At the rev-vdW-DF2 level, a bismuth-for-antimony substitution (Bi<sub>Sb</sub>) (next to 6 Te) in GeSb<sub>2</sub>STe<sub>3</sub> [#160] (1-in-8 replacement) (remark: doubtful) shows a c lattice constant of 39.92 Å.
At the GGA-PBE level, an aluminum-for-silicon substitution (Al<sub>Si</sub>) in ordered Si<sub>0.5</sub>Sn<sub>0.25</sub>Ge<sub>0.25</sub> [#115] (with 25% aluminum) shows a c lattice constant of 6.108 Å, a ⟨d<sub>NN</sub>⟩ (dopant site, 4-fold coordination) of 2.618 Å and a volumetric strain based on volume per atom of 1.986 %.
According to GGA-PBEsol, Eu substituting for Rb (next to 4 As, 4 Ca, 4 Rb and 2 Sb) in Rb2Ca2AsSb [P4mm] (under +1.5% of biaxial strain in the (001) plane, 1 in 8) has a c lattice constant of 7.933 Å, a ⟨d<sub>NN</sub>⟩ (dopant site, 14-fold coordination) of 4.065 Å and a volumetric strain based on volume per atom of -1.583 %.
According to PBE+D3(BJ), AuScSSe [#156] (remark: doubtful) has a c lattice constant of 6.158 Å.
In experiments on PbO (P4/nmm), c = 5.023 Å (red tetragonal). At the rev-vdW-DF2 level, α-PbO (remark: doubtful) shows a c lattice constant of 5.039 Å.
When BaSnF4 (P4/nmm) is measured, c = 11.289 Å (powder, X-ray diffraction). According to r2SCAN+D3(BJ), tetragonal BaSnF4 (remark: doubtful) has a c lattice constant of 10.82 Å.
At the GGA-PBEsol level, a gallium-for-silicon substitution (Ga<sub>Si</sub>) (site 1 of 2) in ordered Ge<sub>0.25</sub>Si<sub>0.75</sub>O<sub>2</sub> [#81] (1-in-6 replacement) shows a c lattice constant of 7.640 Å, a ⟨d<sub>NN</sub>⟩ (dopant site, 4-fold coordination) of 1.826 Å and a volumetric strain based on volume per atom of 2.325 %.
At the GGA-PBE level, a phosphorus-for-oxygen substitution (P<sub>O</sub>) (site 1 of 2) in PbAl<sub>2</sub>SnO<sub>6</sub> [#146] (with 16.7% phosphorus) shows a c lattice constant of 14.98 Å, a ⟨d<sub>NN</sub>⟩ (dopant site, 3-fold coordination) of 2.543 Å and a volumetric strain based on volume per atom of 16.16 %.